Crystal & Space group & Case & Theory & Remark & Result \\
\hline
glassy Zn$_2$SiO$_4$ & - & reaction Zn-O + CH3OH → Zn-OCH3 + H-O of one molecule with one Zn-O bond, single typical site, bond length 2.11 Å, first shell of target Zn: 4 O, of leaving O: 1 Si and 3 Zn, angles to the bond at O: 83°, 85°, 125° & transition-state theory on r2SCAN+rVV10 & not checked against measurements; a learned potential made the glass; other bonds change too; includes the molecule's move from another atom, where it may react more easily; a higher saddle may lie on the way; no tunnelling or back reaction & log10 of the prefactor in s⁻¹ (including the zero-point term, 25 °C) 14.6; log10 of the prefactor in s⁻¹ (including the zero-point term, 400 °C) 13.6 \\
amorphous InGaZnO$_4$ quenched at 3 K/ps & - & O atom (of those within 4 Å) whose 1s level changes most at an O vacancy (charge 0) & HSE06 ΔSCF on r2SCAN geometries & not checked against measurements; a learned potential made the glass; some sites may ionize in a larger cell; some sites include a lasting rearrangement of the glass & core-level O 1s binding-energy shift (relative to its element's mean in the defect-free film, mean over 31 sites) -0.07 eV; core-level O 1s binding-energy shift (relative to its element's mean in the defect-free film, lowest of 31 sites) -0.81 eV; core-level O 1s binding-energy shift (relative to its element's mean in the defect-free film, highest of 31 sites) 1.01 eV; scatter (1σ) of the core-level O 1s binding-energy shift (over 31 sites) 0.46 eV; core-level O 1s binding-energy shift (relative to its element's mean in the defect-free film, mean over the 5 sites where it's bonded to 1 In and 2 Ga) 0.09 eV \\
pristine copper (111) substrate & - & N atom (in NH2; bonded to 2 H, and to 2 Cu of the surface; one of 2 alike) of the adsorbed product of the step N2H4 → NH2* + NH2* (N2H4 dissociates at its N-N bond), at a coverage of 1.14/nm² & r2SCAN on r2SCAN+rVV10 geometries & the product may have lower forms & Bader charge of N (ground state) -1.25 e; Bader charge of N (with the core hole, counting its charge) -1.23 e; adsorbate's gain of Bader electrons with the core hole (which overstates the charge transfer) 0.57 \\
monoclinic P21/c HfO$_2$ co-doped with La (6.25%) and V (6.25%) on the cation sublattice & - & fully relaxed, single Hf$_{28}$La$_2$V$_2$O$_{64}$ SQS & r2SCAN+rVV10 & - & density 9.479 g/cm³; effective polar phonon frequency 316 cm-1 \\
amorphous indium-zinc oxide (1:5 In:Zn) & - & O atom (bonded to 4 Zn at 1.92 to 2.17 Å), quenched sample no. 4, free of defects & r2SCAN & such values missed their lab check; a learned potential made the glass & quadrupole coupling C_Q of ¹⁷O 1.03 MHz; field-gradient asymmetry η 0.41 \\
dimerized Si(100) slab (2×1 reconstruction, one terminal H per dimer atom) & - & band of the bend of SiH bonded to three Si (4 modes per cell) at the reacting site after the step Si-H* + Hf(NEt2)4 → Si-Hf(NEt2)3* + HNEt2, cell area 1.2 nm² & r2SCAN+rVV10 & the product may have lower forms & harmonic wavenumber of the band's lowest mode 619 cm-1; harmonic wavenumber of the band's highest mode 665 cm-1 \\
wurtzite GaN & P63mc & F on N's site next to Mn on Ga's site, charge +2, spin 2, about Cs symmetry, nucleus: Mn with 3 N at 1.90 to 1.92 Å and 1 F at 2.29 Å, part of the defect and with the most spin & HSE06 & transition-metal guests' couplings missed their lab check; the orbital term is left out, and may be large & principal ⁵⁵Mn hyperfine value (smallest in size) -10.8 MHz; principal ⁵⁵Mn hyperfine value (middle in size) -34.7 MHz; principal ⁵⁵Mn hyperfine value (largest in size) 39.7 MHz; core-polarization part of the isotropic ⁵⁵Mn hyperfine coupling -237 MHz \\
reaction of the F⁻ anion with In(OH)$_2$(H$_2$O)–OIn(OH)$_2$(H$_2$O) (model compound for In$_2$O$_3$) that cleaves the In–O linkage in water & - & 3 additional explicit waters, etchant concentration 1 mol/L, via initial coordination of the entering group to the metal & r2SCAN-D4/SMD//B3LYP-D4 & this method missed its lab check; the change with temperature is unreliable; the metal has fewer neighbors than in many solids, so may react far more easily than its film; the metal may hold too few waters; ωB97M-V's barriers on metals are below measured ones; forms with a further bridge, which can be much lower, were left out & log10 of the Eyring rate per bond in s⁻¹ (80 °C, 1 mol/L of etchant) 7.5 \\
vacuum-separated ZrO$_2$ (111) slab containing 6 cation planes and constructed from the non-centrosymmetric orthorhombic structure (space group Pca2_1) & - & polar axis c, with 1 × (OH⁻ added on the positive face and H⁺ added on the negative face), doped with 1 Ge for Zr per 46 Å² cell, dopants in the outermost cation layer at the polarization's positive face & PBEsol on r2SCAN+rVV10 geometries & the same calculation in r2SCAN+rVV10 missed its lab check & segregation energy from the film's middle (negative if favorable) -0.626 eV per Ge \\
amorphous In-Ga-Zn oxide (In:Ga:Zn = 5:1:6) & - & O atom (bonded to 1 Ga and 3 Zn; 2.65 Å from the defect) at an O vacancy with one H 2.7 Å away (charge -1; as H on metal; the missing O was bonded to 2 In and 2 Zn; the metals nearest to the vacant site are In at 1.7 Å, Zn at 1.9 Å, In at 2.0 Å, Zn at 2.7 Å and Ga at 3.6 Å) & HSE06 on r2SCAN geometries & such values missed their lab check; a learned potential made the glass; it may ionize in a larger cell; metals trap two of the electrons, and in HSE06 such forms are almost never as stable as charge +1 & quadrupole coupling C_Q of ¹⁷O -2.80 MHz \\
bare TiN(100) & - & ordered monolayer of the carboxylic acid C12H22O2 (R-COOH → RCOO* + ½ H2, R = undec-10-enyl), 4.48 molecules per nm², 2 per cell & rev-vdW-DF2 & this kind of calculation missed its lab check; such tilts were far too large & mean tilt of the tails from the surface normal 37.5 degrees \\
amorphous Zr2Al2O7 & - & reaction Zr-O + H2 → Zr-H + H-O of one molecule with one Zr-O bond, at one 2.12 Å bond picked for a low transition state, with the attacked Zr bonded to 6 O, and the leaving O to 2 Al and 1 Zr at angles of 108° and 130° to the bond & transition-state theory on r2SCAN+rVV10 & not checked against measurements; a learned potential made the glass; rough, as the saddle's unstable mode wasn't resolved; the attacked bond doesn't fully break; no tunnelling or back reaction & log10 of the prefactor in s⁻¹ (including the zero-point term, 25 °C) 14.0; log10 of the prefactor in s⁻¹ (including the zero-point term, 400 °C) 13.2; log10 of the prefactor in s⁻¹ (including the zero-point term, 900 °C) 13.0 \\
fluorine substituting for oxygen in amorphous indium gallium zinc oxide (In:Ga:Zn = 1:2:1) & - & host O site (original neighbors: Ga 1.84 Å, Zn 1.92 Å, In 2.10 Å), Fermi level: CBM, references: 1/2 F$_2$, 1/2 O$_2$ & HSE06 & a learned potential made the glass; not checked against measurements; one site in one model; includes a lasting rearrangement of the glass & formation energy (charge +1) -0.83 eV \\
cleavage of Si$_3$H$_8$* into SiH$_3$SiH$_2$SiH$_2$* and H* on the (111) face of Ni/Si-terminated NiSi predosed with 1.9 acac per square nanometre & - & 1.54 nm² cell, acac: acetylacetonate & optB88-vdW//rev-vdW-DF2 & the same calculation in rev-vdW-DF2 missed its lab check on clean surfaces' barriers; an adsorbed state may be short-lived & activation barrier from the adsorbed reactant 0.41 eV \\
amorphous SiO$_2$ surface with OH at an areal density of 4.1 nm⁻² & - & Cl atom (bonded to Mo; accepting 2 H bonds from O; one of 5 alike) of intact adsorbed MoCl5, at a coverage of 0.69/nm² & r2SCAN on r2SCAN+rVV10 geometries & one small patch, and a learned potential made the glass; the surface is metastable, as it has a lower form & Bader charge of Cl (ground state) -0.50 e; Bader charge of Cl (with the core hole, counting its charge) 0.07 e; adsorbate's gain of Bader electrons with the core hole (which overstates the charge transfer) 0.11; range of the initial-state Cl 2p3/2 shifts over the like atoms (highest less lowest) 0.73 eV \\
homogeneous gas reaction in which BBr$_3$ and GeH$_4$ swap ligands to yield BHBr$_2$ and GeH$_3$Br & - & - & ωB97X-D3(BJ) & - & reaction entropy at 298 K and 1 bar 25.0 J/(mol K); zero-point contribution to the reaction enthalpy 6.1 kJ/mol \\
wurtzite AlN co-doped with Mg (16.7% of cation sites) and Ge (16.7% of cation sites) & - & zero pressure, single Al$_{32}$Mg$_8$Ge$_8$N$_{48}$ SQS realization, uniform (no nucleation or domain walls) switching through the layered hexagonal structure & HSE06 on r2SCAN+rVV10 geometries & not checked against measurements & switching barrier 252.8 meV per formula unit \\
zinc-blende GaAs & - & $\mathrm{Si_{As}}$–$\mathrm{Si_{As}}$ center, charge -1, spin 1/2, about C2v symmetry, nucleus: As with 4 Ga at 2.45 to 2.49 Å, 4.01 Å from the atom with the most spin, mean of 2 alike & r2SCAN on HSE06 geometries & probably depends on the cell's size & quadrupole coupling eQVzz/h of ⁷⁵As 13.8 MHz; net spin on the atom (in its Voronoi cell) 0.045 electrons \\
gas-phase reaction Hf(N(CH3)2)3Cp + SiH3NHSiH3 → Hf(N(SiH3)2)(N(CH3)2)2Cp + HN(CH3)2 & - & second reactant: a molecular model of an imide bridge; surface modeled: silicon nitride & ωB97X-D3(BJ) & - & reaction entropy at 298 K and 1 bar -26.5 J/(mol K) \\
TaP & I4$_1$md, tetragonal & NbAs-type & r2SCAN & - & Bader charge of P (on the site beside 6 Ta) -1.29 e; Bader charge of Ta (on the site beside 6 P) 1.29 e \\
I adsorbed on clean Rh(100), coverage 0.9 nm⁻² & - & reaction HI(g) → I(surface) + 1/2 H2(g), 1.15 nm² surface cell & RPBE//r2SCAN+rVV10 & r2SCAN+rVV10 missed its lab check & mean reaction energy (from zero up to this coverage) -1.98 eV \\
gaseous HfCl & - & name: hafnium monochloride & binary-encounter-Bethe (BEB) theory on G0W0 levels//ωB97X-D3(BJ) & not checked against measurements & total electron-impact ionization cross section at 50 eV 10.0 Å²; total electron-impact ionization cross section at 70 eV 9.83 Å²; total electron-impact ionization cross section at 100 eV 9.04 Å²; total electron-impact ionization cross section at 200 eV 6.69 Å²; total electron-impact ionization cross section at 500 eV 3.75 Å²; total electron-impact ionization cross section at 1000 eV 2.23 Å² \\
NiCp(NO) adsorbed on Si-terminated NiSi2(111) precovered with 5.2 I per nm² & - & 1.15 nm² cell & rev-vdW-DF2 & an adsorbed state may be short-lived & Ni-N bond length within the adsorbate 1.85 Å; N-O bond length within the adsorbate 1.21 Å \\
amorphous indium-zinc oxide (5:1 In:Zn) & - & O atom (bonded to 2 In and 1 Zn; 3.99 Å from the defect) at an O vacancy (charge 0; the missing O was bonded to 3 In; nearest metals In at 1.6 Å, In at 1.7 Å, In at 2.0 Å and In at 3.8 Å) & r2SCAN & not checked against measurements; a learned potential made the glass; with the core hole its sign may differ & initial-state O 1s binding-energy shift (relative to its element's mean in the defect-free film) -0.16 eV; initial-state O 1s binding-energy shift (relative to the same atom without the defect) 0.13 eV \\